* Fe3 Mn3 Pt2 [#166], at 3 GPa: r2SCAN (remark: not the ground state) magnetic moment 2.57 μ_B/atom
* Hf1 Ir1 Mn1 Rh1 [#111]: SCAN+rVV10 magnetic moment 1.25 μ_B/atom
* Cu3 Ni4 [#139], (001)-plane biaxial strain: -0.75%: r2SCAN magnetic moment 0.33 μ_B/atom
* Cu1 La2 O12 Sr2 W2 [#166]: r2SCAN magnetic moment 0.05 μ_B/atom
* Cr1 Ga2 Sb2 [#72]: r2SCAN magnetic moment 0.40 μ_B/atom
* NiPtF6 [R-3]: LDA magnetic moment 0.25 μ_B/atom [lab value: saturation moment per atom = 0.136 μB (LiSbF6 type, 4.2 K, magnetization vs 1/H)]
* Fe2 Mn2 Ni3 Pd1 [#12]: HSEsol magnetic moment 0.00 μ_B/atom
* Ga1 Mn2 Nb1 [#225], FM spin arrangement: MVS magnetic moment 1.24 μ_B/atom
* Hf1 Mn1 Pt1 [#107]: r2SCAN magnetic moment 0.00 μ_B/atom
* Co1 Ti1 [#221], -1.2% uniaxial strain parallel to [111]: PBEsol+SOC (remark: doubtful) magnetic moment 0.33 μ_B/atom
* Ca4RuO6 [R-3c]: PBEsol magnetic moment 0.18 μ_B/atom
* L12 Fe₃Ga: LDA (VWN) magnetic moment 1.68 μ_B/atom
* Cd1 Cr2 O6 V1 [#146], +3% uniaxial strain parallel to [112̄0]: r²SCAN+rVV10 magnetic moment 0.70 μ_B/atom
* CoPd5 [R32]: LDA magnetic moment 0.62 μ_B/atom
* Fe1 Hf1 Li1 O6 Sn1 [#146]: PBEsol (remark: not the ground state) magnetic moment 0.50 μ_B/atom
* Fe1 Ni3 S4 [#215], (001)-plane biaxial strain: +2%: PBEsol magnetic moment 0.08 μ_B/atom
* Br6 Cs1 Ru1 Tl1 [#131]: PBEsol magnetic moment 0.22 μ_B/atom
* Ga3 Np1 [#123], +2.25% uniaxial strain parallel to [110]: r2SCAN (remark: not the ground state) magnetic moment 0.00 μ_B/atom
* B3 Fe6 N2 [#166], at 6 GPa: r2SCAN magnetic moment 1.26 μ_B/atom
* Ga1 Mn1 Rh1 Ru1 [#160], at 12 GPa: r2SCAN magnetic moment 0.00 μ_B/atom
* TiFeSi2 [Fm-3m], on the lattice of MnFeSi2: HSE06 magnetic moment 0.64 μ_B/atom
* CoPtCu5 [R3m], on the lattice of CoPtNi5: r2SCAN magnetic moment 0.25 μ_B/atom
* Fe1 Hf5 Zn4 [#123]: r2SCAN magnetic moment 0.05 μ_B/atom
* B20 MnGe, [001] axis strained by +3%, remaining dimensions unchanged: LDA magnetic moment 1.01 μ_B/atom [lab value: unstrained MnGe (B20, P213): saturation moment per atom = 0.95 μB (in a saturating field, 5 K, approximate; field-induced technical saturation above about 13 T, helimagnet, magnetization curves)]
* Au2 Mn1 Pt9 [#123], (100)-plane biaxial strain: -1.5%: optB88-vdW magnetic moment 0.37 μ_B/atom
* Fe1 Ir1 Pt6 [#164], in the Rh₆FeIr lattice: r2SCAN magnetic moment 0.69 μ_B/atom
* Cr1 S4 Se2 V2 [#156], (0001)-plane biaxial strain: +1.5%: r²SCAN+rVV10 magnetic moment 0.43 μ_B/atom
* tetragonal Sr₂CoWO₆: PBEsol magnetic moment 0.30 μ_B/atom
* Hf2MnFeIr2Al2 [P-4m2]: PBEsol magnetic moment 0.12 μ_B/atom
* MnPd5As [P4/mmm], -1% biaxial strain in the (001) plane: r2SCAN (remark: not the ground state) magnetic moment 0.00 μ_B/atom
* Cr2 Se3 [#163]: r2SCAN magnetic moment 1.20 μ_B/atom
* Fe2MnNi [Fm-3m], on the lattice of Fe2MnPt: PBEsol magnetic moment 2.14 μ_B/atom